GGA-PBEsol gives a neutral In-on-Ag antisite in AgIn2Sn2 (I4mm) (25-atom cell) an electronic density of states near the Fermi level (within about 0.4 eV) of 0.485 states/eV per atom.